Computed values

| Crystal | Space group | Case | Method | Remark | Result |
|---|---|---|---|---|---|
| interstitial F atom beneath the ScSi(010) surface with Sc termination | - | axes c < a < b, the most weakly bound atom of an adsorbed layer of 10.3 F atoms/nm² (6 per cell), with the others left on the surface, most stable site up to 2.15 Å deep | r2SCAN+rVV10 on rescaled rev-vdW-DF2 geometries | the same calculation in rev-vdW-DF2 missed its lab check on pure metals; metastable, as a structure with another adatom moved lies lower | energy relative to F on the surface 1.28 eV |
| w-aluminum nitride | - | Zn<sub>Al</sub> defect, charge +1, spin 1, about Cs symmetry, nucleus: N with 4 Al at 1.88 to 1.91 Å, 2.98 Å from the atom with the most spin, mean of 3 alike | HSE | - | principal ¹⁴N hyperfine value (smallest in size) -0.40 MHz; principal ¹⁴N hyperfine value (middle in size) -0.42 MHz; principal ¹⁴N hyperfine value (largest in size) 3.71 MHz; core-polarization part of the isotropic ¹⁴N hyperfine coupling -1.32 MHz |
| clean InAs(001)-β2(2×4) | - | reaction Sb(CH3)3(g) → Sb(CH3)2* + CH3* (dissociative adsorption) at the two atoms of one dimer (bare As and bare As), the dimer is a top one, 2.96 nm² cell | rev-vdW-DF2//r2SCAN+rVV10 | r2SCAN+rVV10 missed its lab check on barriers; a higher saddle may lie on the way; the adsorbed state is at another site; the saddle covers only part of the step | activation barrier (from the adsorbed state) 2.26 eV |
| amorphous In-Ga-O with In:Ga = 1:2 | - | O atom (neighbours In at 1.99 Å (which has 4 O), In at 2.02 Å (5 O), Ga at 2.05 Å (5 O); 2.85 Å from the defect) at an O vacancy (charge +2; the missing O was bonded to 1 In and 2 Ga; nearest metals Ga at 2.4 Å, In at 2.5 Å, Ga at 2.5 Å, In at 3.1 Å and Ga at 3.6 Å) | HSE06 on r2SCAN geometries | such values missed their lab check; a learned potential made the glass; includes a lasting rearrangement of the glass | quadrupole coupling C_Q of ¹⁷O 5.54 MHz; field-gradient asymmetry η 0.62 |
| amorphous In-Ga-Zn oxide (In:Ga:Zn = 2:3:1) | - | In atom (bonded to 4 O; to 5 O without the defect; 2.35 Å from the defect) at an O vacancy (charge +2; the missing O was bonded to 2 In and 1 Ga; nearest metals In at 2.1 Å, In at 2.4 Å, Ga at 2.8 Å, Ga at 3.1 Å and Zn at 3.3 Å) | LAK on r2SCAN geometries | such values missed their lab check, which had only other elements; a learned potential made the glass; includes a lasting rearrangement of the glass | quadrupole coupling C_Q of ¹¹⁵In -380 MHz |
| reaction MoF5(g) + H2(g) + NH3(g) → MoN(s) + 5 HF(g) | - | - | r2SCAN+rVV10//rev-vdW-DF2 | this method missed its lab check, putting depositions too far uphill | electronic reaction energy 0.67 eV; reaction free energy with each gas at 1 bar (200 °C) -0.38 eV; reaction free energy with each gas at 1 bar (300 °C) -0.61 eV; reaction free energy with each gas at 1 bar (400 °C) -0.83 eV |
| In_i near the a-Al<sub>2</sub>O<sub>3</sub>/a-InGaZn<sub>4</sub>O<sub>7</sub> interface | - | 1.6 Å into the amorphous InGaZn4O7 from interface 2, bonded to 5 O at charge +3, bonded to 4 O + 1 Zn at charge +1 | r²SCAN | one site in one model; includes a wider rearrangement of the stack; the defect moves or rebonds away from this site; not converged with the cell's size; its depth differs with its charge; the same calculation in HSE06 missed its lab check | effective correlation energy U (charge +2) -0.57 eV |
| body-centered cubic tantalum | - | tantalum-vacancy-assisted migration of tantalum-site niobium, path: the lowest for long-range travel | GGA-PBEsol | - | migration barrier 0.72 eV |
| a single Nb adatom on Cu(100) | - | - | GGA-PBEsol | the same calculation in r2SCAN+rVV10 missed its lab check on metal adatoms | adsorption energy from the free atom (negative if bound) -4.395 eV |
| monoclinic zirconia | #14 | N<sub>i</sub> defect, net spin 1 μB at charge +4 and 0 μB at charge +3, in a metastable form at charge +4 | DD-r2SCAN + one-dimensional multiphonon theory with HSE06 coupling | one charge is never the lowest (negative U); the host also self-traps holes; from an extrapolated curve; the repulsion is overstated; such values missed their lab check badly, and real capture can be far faster | direct multiphonon capture cross-section at 300 K (hole capture at charge +3) 3.6e-22 cm² |
| decomposition of surface-bound O<sub>3</sub> to surface-bound O<sub>2</sub> and oxygen adatom on Ni(111) | - | - | harmonic transition-state theory on optB88-vdW//rev-vdW-DF2 | the same calculation in rev-vdW-DF2 missed its lab check on barriers; a stray imaginary mode, so a lower structure may lie near; it probably has a faster way to split; no saddle, as the path falls straight to the products; further bonds break past the saddle | log10 of the forward rate constant in s⁻¹ (200 °C) 12.2; log10 of the forward rate constant in s⁻¹ (300 °C) 12.2; log10 of the forward rate constant in s⁻¹ (400 °C) 12.2 |
| Ir | Fm-3m | kink in the A step (close-packed, with a square microfacet) on the (111) surface, unreconstructed, from the vicinal (9 7 13) surface with kinks 6.8 Å apart and terraces 9.1 Å wide, for the Ir atom with 8 neighbours within 3.25 Å | GGA-PBEsol | - | outward displacement from the bulk site (normal to the vicinal surface) -0.11 Å; mean change in its bond lengths from the bulk -1.4 %; centre of its occupied d states (relative to the Fermi level) -3.06 eV |
| amorphous In-Zn-O with In:Zn = 1:1 | - | Zn atom (bonded to 4 O; 2.43 Å from the defect) at interstitial H (charge -1; as a hydroxyl; nearest metals Zn at 2.4 Å, Zn at 2.5 Å, Zn at 2.6 Å, Zn at 2.8 Å and In at 3.3 Å) | r²SCAN | such values missed their lab check; a learned potential made the glass; it may ionize in a larger cell; metals trap two of the electrons, and in HSE06 such forms are almost never as stable as charge +1 | quadrupole coupling C_Q of ⁶⁷Zn -27.6 MHz; field-gradient asymmetry η 0.63 |
| clean (0001) surface of cobalt | - | C atom (in CH3Al; bonded to 3 H and Al) of reacted AlMeCl2 (split into CH3Al (on Co) and 2 × Cl (on Co)), coverage 1.19 per nm² | PBEsol ΔSCF on r2SCAN+rVV10 geometries | its lab check passed, but had no case like this; other products may be lower; the hole is probably overscreened in this small cell | core-level C 1s binding energy (from the Fermi level, calibrated to one measured line) 283.59 eV |
| amorphous 3:1:2 indium-gallium-zinc oxide | - | In atom (bonded to 6 O; 3.69 Å from the defect) at an O vacancy holding one H (charge -1; as H on metal; the missing O was bonded to 1 In and 2 Zn; nearest metals Zn at 1.8 Å, In at 1.9 Å, Zn at 1.9 Å, In at 3.1 Å and Ga at 3.5 Å) | LAK on r2SCAN geometries | such values missed their lab check, which had only other elements; a learned potential made the glass; it may ionize in a larger cell; metals trap two of the electrons, and in HSE06 such forms are almost never as stable as charge +1 | quadrupole coupling C_Q of ¹¹⁵In -253 MHz |
| zircon-type hafnium silicate | - | (Si<sub>Hf</sub> + F<sub>O</sub>) complex, in its lowest form at each charge | HSE | the supercell may bias an open shell's anisotropy; not checked against measurements | transition level above the valence band top at a hydrostatic volume change of -1.5% (0/-1) 5.224 eV; transition level above the valence band top at a hydrostatic volume change of +1.5% (0/-1) 4.943 eV; transition level above the valence band top at +2% biaxial strain in the (001) plane (0/-1) 4.964 eV; transition level above the valence band top at -1% strain under uniaxial stress along [100] in the most favourable orientation (0/-1) 5.185 eV; transition level above the valence band top at +1% strain under uniaxial stress along [100] in the most favourable orientation (0/-1) 5.050 eV |
| Pd in place of one Si atom 6.1 Å below the Si-terminated CoSi2(111) surface | - | - | rev-vdW-DF2 | - | height of Pd above the clean surface's top atoms -6.05 Å; displacement of Pd from the lattice site 0.05 Å; distance from Pd to the nearest Co 2.38 Å; distance from Pd to the nearest Si 2.69 Å; Bader charge of Pd -0.34 e; largest displacement of a host atom 0.13 Å |
| unsupported 6-cation-layer (111) slab cleaved from ferroelectric o-ZrO<sub>2</sub> (Pca21) | - | polar axis c, 1×2 cell, with 2 × (OH⁻ added on the positive face and H⁺ added on the negative face), doped with 2 La for Zr and 1 O vacancy per 92 Å² cell, dopants in the middle layers | PBEsol on r2SCAN+rVV10 geometries | not checked against measurements | solution energy (taking up hexagonal La2O3 and giving off monoclinic ZrO2) 0.452 eV per La |
| amorphous 1:1:4 indium-gallium-zinc oxide | - | In atom (neighbours O at 2.06, 2.08 and 2.08 Å; nearest metal In at 3.27 Å; 2.82 Å from the defect) with the most spin in its sphere at an O vacancy holding one H (charge 0; as H on metal; the missing O was bonded to 1 Ga and 2 Zn; nearest metals Ga at 1.9 Å, Zn at 2.0 Å, Zn at 2.3 Å, In at 2.8 Å and Zn at 3.5 Å) | LAK on r2SCAN geometries | not checked against measurements; a learned potential made the glass; it may ionize in a larger cell; the isotropic part lacks core polarization; this form is never the stable one in HSE06 | isotropic ¹¹⁵In hyperfine coupling 4998 MHz; principal ¹¹⁵In hyperfine value (smallest in size) 4898 MHz; principal ¹¹⁵In hyperfine value (middle in size) 4902 MHz; principal ¹¹⁵In hyperfine value (largest in size) 5193 MHz |
| gaseous gallium tribromide (GaBr3) | - | Ga atom (bonded to 3 Br), isolated molecule | all-electron r2SCAN ΔSCF on r2SCAN+rVV10 geometries | its lab check passed, but lacked some of these elements | core-level Ga 2p3/2 binding-energy shift (relative to Ga bonded to 3 C in gaseous GaMe3) 2.55 eV |
| H-terminated Si(111) with 7.8 H per nm² replaced by Br | - | one impact of a neutral 25 eV Ar atom, incident along the normal, aimed at a point 0.1 Å from the highest Si atom, on a line that passes 0.10 Å from Br 2.2 Å above the top and 0.10 Å from Si at the top, slab at 0 K | r2SCAN molecular dynamics | one trajectory, not a mean | greatest depth of the Ar (below the host's highest atom, negative above it) -3.60 Å; closest approach of the projectile to any Br atom 1.56 Å; greatest recoil energy of any of the slab's Si atoms 10.26 eV; greatest recoil energy of any of the slab's Br atoms 14.38 eV |
| δ-ZnCl<sub>2</sub> cut to expose its (100) plane | - | reaction Zn* + Cl* + HI(g) → ZnI* + HCl(g) at a top Zn atom (originally bonded to 4 Cl), 1.82 nm² cell | RPBE//r2SCAN+rVV10 | not checked against measurements | reaction energy of the ligand's uptake -0.17 eV |
| amorphous In-Ga-O with In:Ga = 2:1 | - | H atom (neighbours Ga at 1.61 Å (which has 3 O), In at 2.07 Å (4 O); nearest O at 2.46 and 2.53 Å) at an O vacancy holding one H (charge 0; as H on metal; the missing O was bonded to 2 In and 2 Ga; nearest metals In at 1.8 Å, Ga at 2.1 Å, In at 2.5 Å, Ga at 2.9 Å and In at 3.0 Å) | LAK on r2SCAN geometries | a learned potential made the glass; it may ionize in a larger cell; this form is never the stable one in HSE06 | net s spin on the atom (in its PAW sphere) 0.024 electrons |
| amorphous form of Ga<sub>2</sub>O<sub>3</sub> | - | Ga atom (bonded to 4 O at 1.82 to 1.86 Å), defect-free, quenched sample 5 | r²SCAN | such values missed their lab check; a learned potential made the glass | quadrupole coupling C_Q of ⁷¹Ga 11.4 MHz; field-gradient asymmetry η 0.73 |
| gas-phase ion-pair formation e⁻ + CoCp(NMe3) → CoCp⁻ + NMe3⁺ + e⁻ | - | - | r2SCAN-D4//ωB97X-D3(BJ) | not checked against measurements; a structure keeps a stray imaginary mode | thermochemical threshold energy at 0 K 8.05 eV |
| zinc-blende GaAs | F-43m | interstitial Fe, charge +2, spin 2, about C3v symmetry, nucleus: As with 4 Ga at 2.43 to 2.46 Å, 4.7 Å from the atom with the most spin, mean of 3 alike | r2SCAN on HSE06 geometries | - | quadrupole coupling eQVzz/h of ⁷⁵As 18.6 MHz; net spin on the atom (in its Voronoi cell) 0.011 electrons |
| cubic dysprosium oxide | - | Ni<sub>i</sub> defect | HSE | a lower state may be missing; this method missed its lab check on levels | zero phonon line (hole capture at charge +1) 2.75 eV; relaxation energy (hole capture at charge +1) 1.70 eV; emission peak if radiative (hole capture at charge +1) 1.05 eV; emission width at 300 K (hole capture at charge +1) 0.77 eV |
| monoclinic hafnium oxide | - | (Nb<sub>Hf</sub> + C<sub>O</sub>) complex, charge -2, spin 1/2, on the O site with 4 Hf at a mean 2.20 Å, about C1 symmetry, nucleus: Nb with 1 C at 1.99 Å and 6 O at 2.10 to 2.36 Å, part of the defect and with the most spin | DD-PBE0 on HSE06 geometries | transition-metal guests' couplings missed their lab check; much of the isotropic part may be the PAW potential's error; the PAW potential put a test molecule's isotropic part far off; the orbital term is left out, and may be large | isotropic ⁹³Nb hyperfine coupling a -298 MHz |
| bare rutile GeO2(110) | - | ordered monolayer of the carboxylic acid C13H26O2 (R-COOH → RCOO* + H*, R = dodecyl, H* on a surface anion), 2.8 molecules per nm², 1 per cell | optB88-vdW on rev-vdW-DF2 geometries | not checked against measurements; sensitive to the slab's thickness | reaction energy per molecule (from the uncoated surface and the gas, negative if favourable) -3.31 eV |
| amorphous SiO<sub>2</sub> presenting 1.4 free OH per nm² | - | ligand transfer O* + CH3COCl → O-CO(CH3)* + Cl*, which hands Cl to a top Si atom (originally bonded to 4 O), 1.45 nm² cell | transition-state theory on HSE06-D3(BJ)//r2SCAN+rVV10 | not checked against measurements; a higher saddle may lie on the way; a lower path may exist; one patch of a glass that a learned potential made; the barrier may be largely the molecule's release from another site; the site is in a strained three-membered ring; the surface is metastable, as it has a lower form | log10 of the rate of crossing the barrier in s⁻¹ (from the gas at 1 Torr, per free site, 150 °C) -11.6; log10 of the rate of crossing the barrier in s⁻¹ (from the gas at 1 Torr, per free site, 250 °C) -9.4; log10 of the rate of crossing the barrier in s⁻¹ (from the gas at 1 Torr, per free site, 350 °C) -7.8; log10 of the rate constant of crossing the barrier in s⁻¹ (from the adsorbed state, 150 °C) -9.0; log10 of the rate constant of crossing the barrier in s⁻¹ (from the adsorbed state, 250 °C) -4.7; log10 of the rate constant of crossing the barrier in s⁻¹ (from the adsorbed state, 350 °C) -1.9 |
| amorphous InGaZnO4 (cooled at 270 K/ps) | - | O atom (bonded to 2 Ga and 1 Zn; 3.41 Å from the defect) at an O vacancy with one H 3.5 Å away (charge -1; as H on metal; the missing O was bonded to 1 In and 3 Zn; the metals nearest to the vacant site are In at 1.6 Å, In at 1.8 Å, Zn at 2.0 Å, Zn at 3.6 Å and In at 3.9 Å) | r²SCAN | not checked against measurements; a learned potential made the glass; metals trap two of the electrons, and in HSE06 such forms are almost never as stable as charge +1; includes a lasting rearrangement of the glass; without the cell's charged background, about 0.2 eV higher per unit of positive charge; with the core hole its sign may differ | initial-state O 1s binding-energy shift (relative to its element's mean in the defect-free film) -0.40 eV; initial-state O 1s binding-energy shift (relative to the same atom without the defect) -0.02 eV |
| reaction Zr(N(CH3)2)3(Cp)* → Zr(CH3NCH2)(N(CH3)2)2(Cp)* + H* on Si-terminated ZrSi2(021) (axes c < a < b) | - | - | rev-vdW-DF2 | this method puts whole depositions too far uphill | reaction energy (each species adsorbed separately) -1.14 eV |